Simulation summary

Formula; Space group; Case; Functional; Remark; Surface formation energy [J m⁻²]
InLa2Pd2(100) slab; No. 127; 7.8 Å film; PBEsol; -; 1.27
Nb6PtW(100) slab; No. 139; 11.4 Å film; PET-OMAD-S (machine-learned potential); -; 2.29
EuRhSi3(100) slab; No. 107; 4.2 Å film; PBEsol; -; 1.41
AsCuHfSi(100) slab; No. 129; 5.4 Å film; rMS-RPBEl; doubtful: it includes the strain energy of another functional's geometry; 1.77
LaTlSeTe; R3m; (11-20) surface, 4.5 Å film; LDA; doubtful: it includes the strain energy of another functional's geometry; 0.49
Ga4MnRu5(110) slab; No. 123; 8.4 Å film; PBEsol; -; 2.14
TiTaO4; P2/c; (001) surface, 5.0 Å film; HSE06; doubtful: it includes the strain energy of another functional's geometry; 1.34
CoCu3Ni(110) slab; No. 107; 3.5 Å film; r2SCAN+rVV10; doubtful: it includes the strain energy of another functional's geometry; 2.30
F2NiPd(11-20) slab; No. 166; 5.7 Å film; r2SCAN; doubtful: it includes the strain energy of another functional's geometry; 0.73
Ru4ScSn6(001) slab; No. 121; 9.8 Å film; LDA; doubtful: it includes the strain energy of another functional's geometry; 1.77
CuMg6Pd2(11-20) slab; No. 164; 9.1 Å film; r2SCAN+SOC; doubtful: it includes the strain energy of another functional's geometry; 0.93
Au2SrZn2(100) slab; No. 139; 8.4 Å film; optB86b-vdW; doubtful: it includes the strain energy of another functional's geometry; 0.98
Ca3SrZn2(110) slab; No. 99; 7.9 Å film; HSE06; doubtful: it includes the strain energy of another functional's geometry; 0.52
BIn2Sb3(100) slab; No. 119; 6.4 Å film; HSEsol; doubtful: it includes the strain energy of another functional's geometry; 0.54
Co2Ge4La3(010) slab; No. 12; 4.2 Å film; PBEsol; -; 1.21
TiNi8; I4/mmm; (100) surface, 11.1 Å film; MEAM (force field); -; 2.26